DFT results

Nb₃HfCa₄N₈ (R3̄m) by HSE06 => bulk elastic modulus 203 GPa